First-principles data

orthorhombic V2B3 (010)/stannite-type Cu2CdSnTe4 (001)
functional: r2SCAN+rVV10
remark: this method failed a lab check: work of separation
work of separation: 2.39 J/m²

cubic Ba3SnO (110)/fcc Cu (110), coincidence cell 3
functional: r2SCAN+rVV10
work of separation: 1.30 J/m²
shortest distance across: 2.65 Å
contact potential: -2.73 eV

tetragonal TaMoN (001)/tetragonal ZnGeP2 (110)
functional: r2SCAN+rVV10
shortest distance across: 2.67 Å
interface dipole: -2.74 eV

Pnma PbBi2S4(100) on P63mc CdS(0001)A
functional: r2SCAN+rVV10 with HSE06 band edges
valence offset (film less substrate): 0.158 eV
conduction offset (film less substrate): -0.751 eV

tetragonal CuGaSe2 (110) on tetragonal AlGaAs2 (100) [zincblende (110)]
functional: r2SCAN+rVV10 with HSE06 band edges
valence offset (film less substrate): -0.143 eV
conduction offset (film less substrate): -0.529 eV

tetragonal TiAl (001)/cubic CeO2 (111)
functional: r2SCAN+rVV10
remark: this method failed a lab check: work of separation
work of separation: 3.18 J/m²

ordered Cd0.25Zn0.75Se (space group P-43m)
functional: r²SCAN
bulk modulus: 61 GPa

orthorhombic PtGeSe (100)/P-AuBr (001), coincidence cell 2
functional: r2SCAN+rVV10
work of separation: 0.316 J/m²
shortest distance across: 3.29 Å
interface dipole: 0.197 eV

TaN on a BeTe (110) substrate
functional: r2SCAN with HSE06 band edges
remark: this method failed a lab check: a barrier's change between two contacts on one III–V crystal; this method failed a lab check: a barrier's change between two nitrides or other such compounds on Si or Ge
electron barrier: 1.99 eV
hole barrier: 0.417 eV

rock-salt NiO (100)/orthorhombic SrSnO3 (010)
functional: r2SCAN+rVV10
work of separation: 2.28 J/m²
shortest distance across: 2.08 Å
interface dipole: -0.0470 eV

bilayer with PtS2 on top of MoS2
functional: HSE06 with r2SCAN's spin-orbit shift
calculated lower sheet's gap: 2.07 eV
calculated upper sheet's gap: 2.62 eV

orthorhombic GeSe (100) on cubic BP (110)
functional: r2SCAN+rVV10 with HSE06 band edges
valence offset (film less substrate): -0.106 eV
conduction offset (film less substrate): -0.724 eV

L12 HfAl3 (space group Pm-3m)
functional: r²SCAN
density: 6.43 g/cm³
energy above competing phases: 30 meV/atom
cohesive energy: 4.69 eV/atom
states at Fermi level: 0.41 per eV per atom
expt.: HfAl3 (I4/mmm): density 6.31 g/cm³ (X-ray)

face-centered cubic Au (111)/trigonal SrMg2As2 (10-11) contact, coincidence cell 3
functional: r2SCAN+rVV10 with HSE06 band edges
remark: this method failed a lab check: a barrier's change between two metals on one substrate
electron barrier: 0.953 eV
hole barrier: 0.906 eV

rhombohedral GeTe (11-20) on tetragonal K2PtCl4 (201)
functional: r2SCAN+rVV10 with HSE06 band edges
valence offset (film less substrate): 1.80 eV
conduction offset (film less substrate): -0.561 eV

rhombohedral RbIO3 (11-20) on orthorhombic Sr2Ta2O7 (010)
functional: r2SCAN+rVV10 with HSE06 band edges
valence offset (film less substrate): 1.01 eV
conduction offset (film less substrate): 0.245 eV